Relaxed structures from a DFT study of an ordered monolayer of the phosphonic acid C6H7O3P (R-PO(OH)2 → RPO3* + H2, R = phenyl) on bare Au(111)

They can include metastable forms, forms that only their symmetry keeps from distorting, and reference structures, such as a clean host or a free molecule. Many lattices were held, and may come from another functional. Learned potentials proposed many of the starting structures, and made any amorphous part.

A slab (24 Au, 12 C, 10 H, 6 O and 2 P atoms), relaxed in rev-vdW-DF2 with the first 12 atoms held:
54
Lattice="-4.3491 7.5328 0 -4.3491 -2.5109 0 0 0 36" pbc="T T F"
Au -4.349 -0.837 1
Au -1.45 -0.837 1
Au -5.799 1.674 1
Au -2.899 1.674 1
Au -7.248 4.185 1
Au -4.349 4.185 1
Au -2.899 -1.674 3.367
Au -4.349 0.837 3.367
Au -1.45 0.837 3.367
Au -5.799 3.348 3.367
Au -2.899 3.348 3.367
Au -4.349 5.859 3.367
Au -2.903 0.001 5.757
Au -4.353 2.508 5.755
Au -1.449 2.506 5.757
Au -5.798 5.016 5.757
Au -2.903 5.024 5.757
Au -4.353 7.528 5.755
Au -4.393 -0.823 8.094
Au -2.906 1.622 8.096
Au -5.764 1.694 8.089
Au -7.246 4.142 8.102
Au -4.381 4.201 8.1
Au -5.759 6.709 8.088
O -4.189 -0.923 10.221
O -1.608 -0.926 10.21
O -5.951 1.574 10.211
O -2.89 1.849 10.224
O -4.177 4.086 10.223
O -7.246 4.377 10.226
P -2.899 -1.662 10.66
P -2.885 3.336 10.66
C -2.876 -1.651 12.454
H -6.457 2.875 12.532
C -2.869 3.36 12.455
H -5.089 5.533 12.541
H -5.003 -1.301 12.641
H -3.627 1.342 12.651
C -6.787 2.01 13.115
C -6.005 5.684 13.12
C -4.061 -1.448 13.175
C -3.289 2.237 13.181
C -6.77 2.038 14.51
C -5.976 5.7 14.514
C -4.019 -1.432 14.571
C -3.267 2.276 14.576
H -6.427 2.94 15.023
H -5.025 5.555 15.032
H -4.943 -1.271 15.132
H -3.593 1.4 15.142
C -2.805 -1.62 15.237
C -2.832 3.428 15.238
H -2.774 -1.6 16.331
H -2.811 3.454 16.332

A slab (24 Au, 12 C, 10 H, 6 O and 2 P atoms), relaxed in rev-vdW-DF2 with the first 12 atoms held:
54
Lattice="5.7987 5.0219 0 -2.8994 5.0219 0 0 0 36" pbc="T T F"
Au 0 1.674 1
Au -1.45 4.185 1
Au 1.45 4.185 1
Au 4.349 4.185 1
Au 0 6.696 1
Au 2.899 6.696 1
Au 0 3.348 3.367
Au 2.899 3.348 3.367
Au -1.45 5.859 3.367
Au 1.45 5.859 3.367
Au 4.349 5.859 3.367
Au 2.899 8.37 3.367
Au 1.421 2.518 5.75
Au -0.043 5.031 5.747
Au 5.76 5.025 5.745
Au 2.872 5.035 5.755
Au 1.412 7.541 5.774
Au 4.306 7.54 5.763
Au -0.064 1.714 8.071
Au -1.474 4.207 8.094
Au 1.4 4.194 8.053
Au 4.264 4.186 8.121
Au -0.087 6.735 8.125
Au 2.876 6.747 8.138
O 0.008 1.515 10.179
O -1.651 4.257 10.229
O 1.369 4.336 10.158
O 4.488 4.318 10.262
O 0.116 6.61 10.265
O 2.683 6.553 10.271
P -0.008 0.04 10.663
P 1.377 5.809 10.67
H 3.067 4.277 12.382
C 0.023 0.123 12.456
H -0.206 2.272 12.51
C 1.389 5.639 12.455
H 3.165 8.025 12.674
H -0.3 6.942 12.793
C 2.357 4.799 13.029
C -0.112 1.359 13.105
C 3.062 8.982 13.194
C 0.456 6.306 13.258
C 2.394 4.642 14.413
C -0.107 1.404 14.5
C 0.499 6.136 14.642
C 3.06 9.039 14.588
H 3.154 4 14.861
H -0.2 2.369 15.006
C 0.026 0.225 15.239
C 1.468 5.31 15.219
H 3.156 8.114 15.164
H -0.234 6.644 15.271
H 0.026 0.265 16.332
H 1.499 5.184 16.305

A slab (24 Au, 12 C, 10 H, 6 O and 2 P atoms), relaxed in rev-vdW-DF2 with the first 12 atoms held:
54
Lattice="-4.3491 7.5328 0 -4.3491 -2.5109 0 0 0 36" pbc="T T F"
Au -4.349 -0.837 1
Au -1.45 -0.837 1
Au -5.799 1.674 1
Au -2.899 1.674 1
Au -7.248 4.185 1
Au -4.349 4.185 1
Au -2.899 -1.674 3.367
Au -4.349 0.837 3.367
Au -1.45 0.837 3.367
Au -5.799 3.348 3.367
Au -2.899 3.348 3.367
Au -4.349 5.859 3.367
Au -4.363 2.499 5.748
Au -5.803 0.01 5.758
Au -2.899 -0.012 5.755
Au -7.237 2.5 5.757
Au -5.807 5.024 5.754
Au -4.376 7.513 5.764
Au -4.374 4.2 8.045
Au -4.381 -0.824 8.059
Au -2.897 1.626 8.054
Au -7.239 4.14 8.066
Au -5.838 1.641 8.193
Au -5.764 6.704 8.19
O -4.329 -1.003 10.172
O -2.922 1.845 10.162
O -4.221 4.079 10.158
O -7.391 4.287 10.173
O -5.491 1.842 10.338
O -6.104 6.513 10.333
P -3.071 -1.767 10.665
P -4.186 2.61 10.659
H -3.101 4.711 12.324
H -1.069 0.851 12.353
C -3.959 2.725 12.437
C -7.617 5.632 12.445
H -4.744 0.748 12.815
H -5.507 5.336 12.804
C -4.554 -1.828 13.004
C -3.38 3.882 12.983
C -4.294 1.64 13.255
C -6.5 5.389 13.254
C -0.36 0.534 14.382
C -3.163 3.952 14.36
C -4.06 1.714 14.629
C -6.667 5.226 14.629
H -1.359 0.596 14.819
H -7.068 2.343 14.787
C -3.501 2.871 15.18
C -7.944 5.314 15.193
H -4.323 0.865 15.264
H -5.793 5.035 15.257
H -3.323 2.929 16.258
H -8.073 5.19 16.272

A slab (28 Au, 12 C, 10 H, 6 O and 2 P atoms), relaxed in rev-vdW-DF2 with the first 14 atoms held:
58
Lattice="-2.8994 10.0437 0 -4.3491 -2.5109 0 0 0 36" pbc="T T F"
Au -4.349 -0.837 1
Au -1.45 -0.837 1
Au -2.899 1.674 1
Au -4.349 4.185 1
Au -1.45 4.185 1
Au -5.799 6.696 1
Au -2.899 6.696 1
Au -2.899 -1.674 3.367
Au -4.349 0.837 3.367
Au -1.45 0.837 3.367
Au -5.799 3.348 3.367
Au -2.899 3.348 3.367
Au -4.349 5.859 3.367
Au -2.899 8.37 3.367
Au -2.923 0.007 5.735
Au -0.001 0.001 5.743
Au -4.354 7.511 5.738
Au -4.363 2.521 5.784
Au -1.468 2.508 5.771
Au -5.812 5.011 5.771
Au -2.899 5.008 5.785
Au -4.372 -0.898 8.096
Au -1.5 -0.86 8.102
Au -2.877 1.64 8.109
Au -4.381 4.118 8.134
Au -1.529 4.2 8.14
Au -5.867 6.716 8.097
Au -2.923 6.742 8.113
O -4.331 -0.757 10.236
O -3.014 1.453 10.239
O -1.248 4.018 10.246
O -4.395 4.439 10.239
O -5.716 6.67 10.236
O -3.142 6.698 10.246
P -4.321 0.732 10.68
P -4.424 5.93 10.68
C -4.316 0.746 12.474
C -4.416 5.917 12.474
H -3.638 2.802 12.566
H -2.295 5.483 12.575
H -6.528 6.336 12.644
H -0.652 1.216 12.651
C -3.94 1.922 13.142
C -3.212 5.656 13.147
C -4.702 -0.393 13.192
C -5.6 6.143 13.188
C -3.946 1.947 14.537
C -3.2 5.626 14.541
C -4.704 -0.356 14.587
C -5.576 6.11 14.583
H -3.646 2.86 15.057
H -2.262 5.428 15.065
H -6.5 6.276 15.143
H -0.662 1.27 15.15
C -4.325 0.81 15.257
C -4.379 5.855 15.257
H -4.325 0.834 16.35
H -4.365 5.831 16.35

A slab (28 Au, 12 C, 10 H, 6 O and 2 P atoms), relaxed in rev-vdW-DF2 with the first 14 atoms held:
58
Lattice="-7.2484 2.5109 0 -5.7987 -5.0219 0 0 0 36" pbc="T T F"
Au -8.698 -3.348 1
Au -5.799 -3.348 1
Au -10.148 -0.837 1
Au -7.248 -0.837 1
Au -4.349 -0.837 1
Au -1.45 -0.837 1
Au -5.799 1.674 1
Au -7.248 -4.185 3.367
Au -11.598 -1.674 3.367
Au -8.698 -1.674 3.367
Au -5.799 -1.674 3.367
Au -2.899 -1.674 3.367
Au -7.248 0.837 3.367
Au -4.349 0.837 3.367
Au -7.259 -2.556 5.749
Au -5.785 -0.051 5.744
Au -7.244 2.461 5.732
Au -10.14 -2.534 5.781
Au -4.324 -2.542 5.766
Au -8.702 -0.035 5.761
Au -2.893 -0.02 5.779
Au -5.784 -3.418 8.125
Au -4.331 -0.969 8.124
Au -7.196 -0.927 8.058
Au -1.448 -0.852 8.097
Au -5.83 1.629 8.062
Au -8.634 -3.387 8.175
Au -10.173 -0.94 8.18
O -1.309 -1.057 10.226
O -7.398 -0.87 10.168
O -4.461 -0.7 10.245
O -5.626 1.62 10.173
O -8.858 -3.565 10.321
O -9.962 -0.699 10.325
P -8.603 -0.029 10.675
P -4.416 0.786 10.68
H -10.884 -2.103 12.496
H -7.92 -2.137 12.516
C -8.411 -0.031 12.46
C -4.596 0.812 12.468
H -4.205 -1.298 12.708
H -1.551 -0.428 12.672
C -10.724 -3 13.099
C -8.074 -1.23 13.107
C -4.422 -0.357 13.219
C -8.577 1.15 13.195
C -10.843 -2.961 14.488
C -7.938 -1.247 14.494
C -4.538 -0.304 14.609
C -8.442 1.119 14.584
H -7.684 -2.182 15
H -11.092 -2.019 14.982
H -4.396 -1.214 15.197
H -1.327 -0.472 15.159
C -8.131 -0.077 15.233
C -4.84 0.903 15.243
H -8.017 -0.093 16.32
H -4.938 0.937 16.331

A slab (28 Au, 12 C, 10 H, 6 O and 2 P atoms), relaxed in rev-vdW-DF2 with the first 14 atoms held:
58
Lattice="-2.8994 10.0437 0 -4.3491 -2.5109 0 0 0 36" pbc="T T F"
Au -4.349 -0.837 1
Au -1.45 -0.837 1
Au -2.899 1.674 1
Au -4.349 4.185 1
Au -1.45 4.185 1
Au -5.799 6.696 1
Au -2.899 6.696 1
Au -2.899 -1.674 3.367
Au -4.349 0.837 3.367
Au -1.45 0.837 3.367
Au -5.799 3.348 3.367
Au -2.899 3.348 3.367
Au -4.349 5.859 3.367
Au -2.899 8.37 3.367
Au -4.343 -2.506 5.748
Au -2.917 0.007 5.739
Au -4.349 7.514 5.739
Au -4.357 2.516 5.78
Au -1.465 2.503 5.772
Au -5.811 5.012 5.769
Au -2.898 5.011 5.779
Au -4.353 -0.896 8.106
Au -2.86 1.632 8.122
Au -4.376 4.111 8.117
Au -1.524 4.193 8.119
Au -5.848 6.718 8.1
Au -2.914 6.747 8.12
Au -4.38 9.187 8.108
O -4.338 -0.731 10.239
O -1.262 4.041 10.224
O -4.373 4.415 10.224
O -5.695 6.647 10.229
O -3.023 1.474 10.261
O -3.127 6.683 10.261
P -4.342 0.765 10.68
P -4.402 5.897 10.677
C -4.389 0.757 12.475
H -2.174 3.618 12.549
C -4.445 5.871 12.472
H -5.195 3.843 12.556
H -2.26 0.416 12.678
H -3.697 7.894 12.666
C -1.264 3.457 13.134
C -4.895 4.72 13.136
C -3.21 0.543 13.204
C -4.062 7.01 13.195
C -1.303 3.433 14.528
C -4.957 4.713 14.53
C -3.262 0.514 14.597
C -4.133 6.993 14.588
H -2.258 3.58 15.04
H -5.31 3.816 15.046
H -2.344 0.359 15.169
H -3.827 7.876 15.154
C -4.48 0.704 15.258
C -4.581 5.848 15.254
H -4.636 5.841 16.346
H -4.515 0.683 16.351

A slab (16 Au, 6 C, 5 H, 3 O and 1 P atoms), relaxed in rev-vdW-DF2 with the first 8 atoms held:
31
Lattice="5.7987 0 0 2.8994 5.0219 0 0 0 36" pbc="T T F"
Au 2.899 1.674 1
Au 5.799 1.674 1
Au 4.349 4.185 1
Au 7.248 4.185 1
Au 1.45 0.837 3.367
Au 4.349 0.837 3.367
Au 2.899 3.348 3.367
Au 5.799 3.348 3.367
Au 5.799 0.015 5.742
Au 1.467 2.504 5.744
Au 5.789 5.012 5.747
Au 4.348 2.51 5.787
Au 2.935 1.658 8.136
Au 5.799 1.69 8.114
Au 4.343 4.16 8.125
Au 7.26 4.176 8.101
O 6.137 1.851 10.245
O 4.02 4.408 10.244
O 2.863 1.29 10.272
P 1.433 0.845 10.703
C 1.402 0.821 12.497
H 5.329 1.897 12.632
H 6.169 4.75 12.643
C 2.442 0.186 13.192
C 6.133 1.409 13.19
C 2.411 0.144 14.586
C 6.112 1.36 14.585
H 5.28 1.818 15.127
H 6.12 4.671 15.128
C 1.349 0.731 15.281
H 1.329 0.695 16.373

A slab (16 Au, 6 C, 5 H, 3 O and 1 P atoms), relaxed in rev-vdW-DF2 with the first 8 atoms held:
31
Lattice="-2.8994 5.0219 0 -4.3491 -2.5109 0 0 0 36" pbc="T T F"
Au -4.349 -0.837 1
Au -1.45 -0.837 1
Au -5.799 1.674 1
Au -2.899 1.674 1
Au -2.899 -1.674 3.367
Au -4.349 0.837 3.367
Au -1.45 0.837 3.367
Au -2.899 3.348 3.367
Au -5.791 0.018 5.753
Au -2.864 0.022 5.759
Au -7.229 2.51 5.75
Au -4.348 2.512 5.774
Au -4.316 -0.813 8.101
Au -1.425 -0.774 8.109
Au -5.708 1.732 8.128
Au -2.837 1.664 8.111
O -4.154 4.123 10.238
O -5.931 1.599 10.265
O -2.854 1.868 10.252
P -2.874 3.357 10.691
C -2.907 3.379 12.485
H -3.761 -2.072 12.588
H -3.499 1.308 12.66
C -6.95 2.062 13.158
C -3.263 2.228 13.201
C -7.005 2.099 14.55
C -3.312 2.276 14.595
H -3.861 -1.997 15.076
H -3.594 1.382 15.156
C -3.011 3.464 15.267
H -3.052 3.496 16.359

A slab (16 Au, 6 C, 5 H, 3 O and 1 P atoms), relaxed in rev-vdW-DF2 with the first 8 atoms held:
31
Lattice="5.7987 0 0 2.8994 5.0219 0 0 0 36" pbc="T T F"
Au 2.899 1.674 1
Au 5.799 1.674 1
Au 4.349 4.185 1
Au 7.248 4.185 1
Au 1.45 0.837 3.367
Au 4.349 0.837 3.367
Au 2.899 3.348 3.367
Au 5.799 3.348 3.367
Au 2.901 0.002 5.745
Au 1.465 2.5 5.761
Au 4.354 2.526 5.758
Au 8.681 5.017 5.756
Au 2.912 1.694 8.123
Au 5.805 1.673 8.137
Au 4.331 4.177 8.102
Au 7.265 4.17 8.119
O 6.891 4.028 10.243
O 4.361 4.566 10.23
O 3.2 1.461 10.262
P 5.775 5.021 10.694
C 5.759 4.989 12.488
H 3.884 3.918 12.604
H 4.742 1.032 12.656
C 3.922 0.551 13.196
C 4.703 4.368 13.171
C 3.922 0.513 14.59
C 4.714 4.337 14.566
H 4.748 0.968 15.141
H 3.89 3.854 15.099
C 5.768 4.919 15.274
H 5.771 4.893 16.367
